Task: estimate the SCAN result for a substitutional Sb impurity at the Ge site (next to 4 Ge) in CGe3 (space group P3m1) (1 in 27).
Answer: density of states within about 0.4 eV of the Fermi energy 0.213 states/eV per atom